Computed values

At the DFT (r2SCAN) level, La₂Ni₅Si₃ (Ibam) shows a DOS at the Fermi level of 0.71 per eV per atom.